Computed values

Crystal, Symmetry, Method, Result
InGaScN3, P21, PET-OMat-S+D3(BJ) (machine-learned potential), Hill-averaged shear modulus GH 57.00 GPa; VRH-averaged elastic modulus E 151.2 GPa; highest Γ-point phonon frequency of the simulation cell 619.5 cm-1; VRH Poisson's ratio 0.326; vL (polycrystal) 6.357 km/s; transverse sound velocity vt of the polycrystalline aggregate 3.227 km/s
Li2BrCl, "P4/mmm, #123", DFT (r2SCAN), "Hill-averaged shear modulus GH 21.27 GPa; VRH-averaged elastic modulus E 52.10 GPa; E_mix (ref. LiCl and LiBr, both Fm-3m) 15.45 meV/atom; VRH Poisson's ratio 0.225; vL (polycrystal) 4.583 km/s; transverse sound velocity vt of the polycrystalline aggregate 2.731 km/s"
AuAlSe2, Pmn21, SevenNet-0+D3(BJ) (machine-learned potential), Hill-averaged shear modulus GH 15.47 GPa; VRH-averaged elastic modulus E 40.37 GPa; VRH Poisson's ratio 0.305
zinc-blende SiGe, -, GFN1-xTB (tight binding), Hill-averaged shear modulus GH 39.14 GPa; VRH-averaged elastic modulus E 100.3 GPa; elastic tensor component C11 114.4 GPa; elastic tensor component C12 57.32 GPa; elastic tensor component C44 48.37 GPa; VRH Poisson's ratio 0.281
Pb4Te3S, "Pm-3m, #221", MACE-MPA-0 (machine-learned potential), Hill-averaged shear modulus GH 19.94 GPa; VRH-averaged elastic modulus E 51.03 GPa; VRH Poisson's ratio 0.280; vL (polycrystal) 2.918 km/s; transverse sound velocity vt of the polycrystalline aggregate 1.614 km/s; Debye temperature derived from elastic moduli 165.7 K
In8Al4P10SbAs, "Cm, #8", PET-OMat-S+D3(BJ) (machine-learned potential), "Hill-averaged shear modulus GH 33.18 GPa; VRH-averaged elastic modulus E 85.48 GPa; highest Γ-point phonon frequency of the simulation cell 429.6 cm-1; E_mix (ref. In4Al2P5As and In4Al2P5Sb, both Pm) 1.434 meV/atom"
InGaS3, "Cc, #9", DFT (PBEsol), Hill-averaged shear modulus GH 16.73 GPa; VRH-averaged elastic modulus E 41.39 GPa; VRH Poisson's ratio 0.237; vL (polycrystal) 3.519 km/s; transverse sound velocity vt of the polycrystalline aggregate 2.066 km/s
Pd3Ru2PtSi3, "Amm2, #38", MACE-MPA-0 (machine-learned potential), Hill-averaged shear modulus GH 61.16 GPa; VRH-averaged elastic modulus E 165.9 GPa; highest Γ-point phonon frequency of the simulation cell 344.2 cm-1; VRH Poisson's ratio 0.356; vL (polycrystal) 5.129 km/s; transverse sound velocity vt of the polycrystalline aggregate 2.424 km/s
Ti3SnO8, C222, rigid-ion Morse (force field), "Hill-averaged shear modulus GH 73.32 GPa; VRH-averaged elastic modulus E 194.0 GPa; E_mix (ref. SnO2 and TiO2, both I41/amd) 5.001 meV/atom; VRH Poisson's ratio 0.323; vL (polycrystal) 7.850 km/s; transverse sound velocity vt of the polycrystalline aggregate 4.013 km/s"
LiGaS2, "R3m, #160", PET-OMat-S+D3(BJ) (machine-learned potential), Hill-averaged shear modulus GH 18.43 GPa; VRH-averaged elastic modulus E 48.70 GPa; elastic tensor component C11 89.27 GPa; elastic tensor component C12 40.26 GPa; elastic tensor component C13 22.70 GPa; elastic tensor component C33 67.95 GPa
Ga5P2As2Sb, R3m, PET-MAD-S 1.6+D3(BJ) (machine-learned potential), Hill-averaged shear modulus GH 40.52 GPa; VRH-averaged elastic modulus E 101.2 GPa; elastic tensor component C11 125.7 GPa; elastic tensor component C12 38.98 GPa; elastic tensor component C13 32.74 GPa; elastic tensor component C33 142.6 GPa
zinc-blende AlP, -, DFT (LDA), Hill-averaged shear modulus GH 47.06 GPa; VRH-averaged elastic modulus E 119.7 GPa; elastic tensor component C11 130.0 GPa; elastic tensor component C12 66.03 GPa; elastic tensor component C44 60.99 GPa; highest Γ-point phonon frequency of the simulation cell 446.4 cm-1
NaLiNb2O6, "R3, #146", MACE-MPA-0 (machine-learned potential), "Hill-averaged shear modulus GH 39.34 GPa; VRH-averaged elastic modulus E 102.5 GPa; E_mix (ref. LiNbO3 and NaNbO3, both R3c) 13.18 meV/atom; VRH Poisson's ratio 0.303; vL (polycrystal) 5.680 km/s; transverse sound velocity vt of the polycrystalline aggregate 3.019 km/s"
AlIn3P4, "P-43m, #215", PET-OMat-S (machine-learned potential), "Hill-averaged shear modulus GH 34.16 GPa; VRH-averaged elastic modulus E 87.19 GPa; E_mix (ref. AlP and InP, both F-43m) 6.874 meV/atom; VRH Poisson's ratio 0.276; empirical Vickers hardness estimate 5.158 GPa; vL (polycrystal) 5.168 km/s"
PtPdSi2, "Pmc21, #26", MACE-MPA-0 (machine-learned potential), Hill-averaged shear modulus GH 62.72 GPa; VRH-averaged elastic modulus E 167.1 GPa
Ge3Sn2SiN8, "Pm, #6", PET-MAD-S 1.6 (machine-learned potential), "Hill-averaged shear modulus GH 61.14 GPa; VRH-averaged elastic modulus E 159.7 GPa; highest Γ-point phonon frequency of the simulation cell 917.5 cm-1; E_mix (ref. Ge3Si3N8 and Ge3Sn3N8, both P-6) 55.21 meV/atom"